First-principles data

amorphous InGaZnO₄ cooled from the melt at 3 K/ps, O atom (bonded to 2 In, 1 Ga and 1 Zn; 3.17 Å from the defect) at an O vacancy holding one H (charge -1; as H on metal; the missing O was bonded to 3 In; nearest metals In at 1.6 Å, In at 2.1 Å, In at 2.2 Å, Ga at 2.9 Å and Ga at 3.5 Å)
functional: HSE06 on r2SCAN geometries
remark: such values missed their lab check; a learned potential made the glass; metals trap two of the electrons, and in HSE06 such forms are almost never as stable as charge +1; the sign means little, as η is near 1
oxygen-17 quadrupolar coupling C_Q: 1.61 MHz

amorphous gallium zinc oxide with an atomic Ga:Zn ratio of 5:1, O atom (bonded to 1 Ga and 2 Zn; to 1 Ga and 3 Zn without the defect; 2.94 Å from the defect) at an O vacancy (charge 0; the missing O was bonded to 2 Ga and 2 Zn; nearest metals Zn at 1.6 Å, Ga at 1.6 Å, Zn at 2.2 Å, Ga at 2.3 Å and Ga at 3.2 Å)
functional: DFT (r2SCAN)
remark: such values missed their lab check; a learned potential made the glass
oxygen-17 quadrupolar coupling C_Q: 4.31 MHz
quadrupolar asymmetry: 0.52